Formula, Symmetry, Theory, Mean distance from Cd to its 2 nearest neighbours [Å]
Cd5Hg3O8, P1, r2SCAN+D3(BJ), 2.266
Ca3Zn3Cd, Imm2, r2SCAN, 2.704